Task: estimate the HSE06 result for Va_Ru[0] in hexagonal Al3IrRu2Sc3 [#189] (27-atom host supercell).
Answer: density of states within about 0.4 eV of the Fermi level 0.505 states/eV per atom

Q: What does PBEsol give for cubic GaNiPdTi [#216]?
A: The density of states within about 0.4 eV of the Fermi level is 0.753 states/eV per atom.

Q: What does SOGGA11 give for Tl substituting for In in Mg4Pd3In [P4/mmm] (25% Tl)?
A: The density of states within about 0.4 eV of the Fermi level is 0.341 states/eV per atom.

Q: What does HSE06 give for Ba_Sr (8-fold site) in orthorhombic AlSr6Zn5 [#65] (16.7% Ba-doped)?
A: The density of states within about 0.4 eV of the Fermi level is 0.609 states/eV per atom.

Q: What does GFN1-xTB (tight binding) give for Cl substituting for S (site 3 of 4) in NbWS2Se2 [Cm] (1 in 8) (remark: doubtful: the average over energy may be far from the value at the Fermi level itself, and can even change the other way)?
A: The density of states within about 0.4 eV of the Fermi level is 0.508 states/eV per atom.

Task: estimate the MS-B86bl result for Va_Zr[0] (next to 6 N) in trigonal C3Ge2N3Zr8 [#164] (48-atom host supercell).
Answer: density of states within about 0.4 eV of the Fermi level 0.279 states/eV per atom

Task: estimate the PBEsol result for triclinic Au2Sb5Se6Si [#1] (short dopant–dopant distance).
Answer: density of states within about 0.4 eV of the Fermi level 0.355 states/eV per atom

Task: estimate the MS-B86bl result for a neutral Pt-on-Sb antisite (next to 2 Ni, 1 Pt and 1 Sb) in PtNiSb4 [P2/m] (24-atom cell).
Answer: density of states within about 0.4 eV of the Fermi level 0.384 states/eV per atom

Task: estimate the MS-B86bl result for Hf6MnAsP [P-6].
Answer: density of states within about 0.4 eV of the Fermi level 0.742 states/eV per atom, spin polarisation near the Fermi level 0.65 % and largest spin moment on one atom 1.340 μB

Task: estimate the r²SCAN+SOC result for Ag_Pd in tetragonal Ga2LaPdRh [#119] (1 of 5 replaced).
Answer: density of states within about 0.4 eV of the Fermi level 0.629 states/eV per atom

Task: estimate the optPBE-vdW result for orthorhombic B2CoMn2 [#65].
Answer: density of states within about 0.4 eV of the Fermi level 0.704 states/eV per atom, spin polarisation near the Fermi level -15.16 % and largest spin moment on one atom 2.192 μB

Q: What does PBEsol give for a neutral In-on-La antisite in La2IrIn8 [P4/mmm] (33-atom cell)?
A: The density of states within about 0.4 eV of the Fermi level is 0.432 states/eV per atom.